| Crystal | System | Method | Remark | Result |
|---|---|---|---|---|
| Si0.5Ge0.5(100) with Si–OH and Ge–H on every dimer, alternating sides along the dimer row | Sn atom (in C8H26N4Sn; bonded to 4 N, and to Ge of the surface) of reacted Sn(NMe2)4 (turned into C8H26N4Sn (with H2 from the slab, on Ge)), coverage 0.82 × 10¹⁴ cm⁻² | r2SCAN ΔSCF on r2SCAN+rVV10 geometries | its lab check passed, but had no case like this; one random arrangement of the alloy; its calibration, in a metal, may not carry over; other products may be lower | core-level Sn 3d5/2 binding energy (from the vacuum level of the adsorbate-free surface, calibrated to one measured line) 490.70 eV |
| dried amorphous SiO2 substrate with exposed, strained silicon sites and 1.4 × 10¹⁴ free OH groups per cm² | Sn atom (bonded to 4 N, and to O of the surface) of intact adsorbed Sn(NMe2)4, coverage 0.69 × 10¹⁴ cm⁻² | r2SCAN ΔSCF on r2SCAN+rVV10 geometries | its lab check passed, but had no case like this; one small patch, and a learned potential made the glass; the surface is metastable, as it has a lower form; its calibration, in a metal, may not carry over | core-level Sn 3d5/2 binding energy (from the vacuum level of the adsorbate-free surface, calibrated to one measured line) 492.85 eV |
| Ir(111), with a quarter layer of O in fcc hollows (2×2) | Sn atom (in ClSn; bonded to Cl, and to 3 Ir of the surface) of reacted SnCl4 (split into ClSn (on Ir) and 3 × Cl (on Ir)), coverage 0.98 per nm² | PBEsol ΔSCF on r2SCAN+rVV10 geometries | its lab check passed, but had no case like this; its calibration, in a metal, may not carry over; other products may be lower | core-level Sn 3d5/2 binding energy (from the Fermi level, calibrated to one measured line) 485.51 eV |
| pristine p(2×2)-reconstructed Ge(100) with buckled dimers | Sn atom (in C6H18N3Sn; bonded to 3 N, and to Ge of the surface) of the adsorbed product of the step Sn(NMe2)4 → Sn(NMe2)3* + NMe2*, coverage 0.78 × 10¹⁴ cm⁻² | PBEsol ΔSCF on r2SCAN+rVV10 geometries | its lab check passed, but had no case like this; its calibration, in a metal, may not carry over; the product may have lower forms; less sure, as electrons probably drifted into a level that the hole pulls down | core-level Sn 3d5/2 binding energy (from the vacuum level of the adsorbate-free surface, calibrated to one measured line) 491.21 eV |
| am-InGaZnO4 with a surface OH concentration of 6.9 per nm² | Sn atom (in C3H10NOSn; bonded to O, C and N, and to 2 O of the surface) of the adsorbed product of the step O-SnMe(NMe2)2* + H2O → O-SnMe(NMe2)(OH)* + HNMe2 (earlier: SnMe(NMe2)3 binds at O-H and loses NMe2 as HNMe2), coverage 0.86 × 10¹⁴ cm⁻² | PBEsol ΔSCF on r2SCAN+rVV10 geometries | its lab check passed, but had no case like this; one small patch, and a learned potential made the glass; the surface is metastable, as it has a lower form; its calibration, in a metal, may not carry over; the product may have lower forms | core-level Sn 3d5/2 binding energy (from the vacuum level of the adsorbate-free surface, calibrated to one measured line) 491.38 eV |
| bare SnO2 rutile (110) surface | surface Sn atom (bonded to 5 O, and to O of the adsorbate; 1.5 Å below the adsorbate-free surface's top heavy atom; one of 2 alike) beside reacted hexafluoroacetylacetone (enol) (split into C5HF6O2 (on Sn) and H (on O)), coverage 0.78 × 10¹⁴ cm⁻² | r2SCAN ΔSCF on r2SCAN+rVV10 geometries | its lab check passed, but had no case like this; its calibration, in a metal, may not carry over; other products may be lower | core-level Sn 3d5/2 binding energy (from the vacuum level of the adsorbate-free surface, calibrated to one measured line) 493.28 eV |